β-Si3N4(0001) with 6.0 NH2 and 6.0 NH per nm², gain peak (mostly the rock of CH3 bonded to N; the higher in wavenumber of 2 such) in the infrared difference spectrum (after less before, reacting groups only, field normal to the surface, 20 cm-1 line width) of the step N-H* + SiMe2(NMe2)2 → N-SiMe(NMe2)2* + CH4, 1.5 nm² cell by r2SCAN+rVV10 (remark: such values missed their lab check in r2SCAN+rVV10; the product may have lower forms) -> harmonic frequency ω 1302 cm^-1
InGaZnO₄ in P2/m, no. 10, Nᵢ, Ga and Zn ordered in rows, charge 0, C1 but nearly Cs symmetry, local vibrational mode: the highest of 2, mainly a stretch of O-N by r2SCAN (remark: its lab check passed, but had no case like this) -> harmonic frequency ω 1165 cm^-1, harmonic wavenumber after ¹⁴N → ¹⁵N isotopic substitution at the defect N atom 1145 cm^-1, ω_harm (¹⁶O→¹⁸O, one O at 1.35 Å from defect N) 1134 cm^-1